Simulation summary

| Crystal | Case | Theory | Remark | Highest Γ-point phonon frequency [cm-1] |
|---|---|---|---|---|
| CuPt-ordered In₀.₅Al₀.₅P | -4.5% (0001) biaxial strain, out-of-plane dimension fixed | GGA-PBE | without LO-TO splitting | 449 |